Simulation summary

- HfSiO4 (I4_1/amd), Al_Si: DD-RSH-CAM (remark: further charges may be stable) (0/+1) charge transition level above the VBM 1.49 eV, (0/+1) charge transition level below the CBM 7.43 eV
- YNbPd2Sn2 (Pmn2_1): r2SCAN + SOC (remark: The undoped crystal's own electrons and holes change the coefficient by 10 μV/K or more up to 10¹⁹ per cm³ at 600 K and up to 10²⁰ at 900 K, and the second set's often at heavier doping and lower temperature too. Those values, of which some even have their sign reversed, hang on the gap, and on giving electrons and holes the same relaxation time. HSE06 gives these bands a gap of 0.54 eV) Sa (undoped, 300 K) -145 uV/K, Sa (undoped, 600 K) -45 uV/K, Sa (undoped, 900 K) -23 uV/K, intrinsic Seebeck coefficient along the b axis at 300 K 247 uV/K, intrinsic Seebeck coefficient along the b axis at 900 K 34 uV/K
- BaZnP2O7 (P-1), free holes: HSE06 + SOC (remark: The holes are so heavy that they may hop rather than move in bands, which the calculation assumes) absolute Seebeck coefficient S(T = 300 K) at doping level N = 1e+18 cm⁻³ 706 uV/K, absolute Seebeck coefficient S(T = 300 K) at doping level N = 1e+19 cm⁻³ 508 uV/K, absolute Seebeck coefficient S(T = 300 K) at doping level N = 1e+20 cm⁻³ 311 uV/K, absolute Seebeck coefficient S(T = 300 K) at doping level N = 1e+21 cm⁻³ 119 uV/K
- RbHg2F8 (C2/m): r2SCAN+rVV10 Hg NQCC (absolute value) 117 MHz, highest zero-field quadrupole resonance frequency of the Hg nuclei 62.0 MHz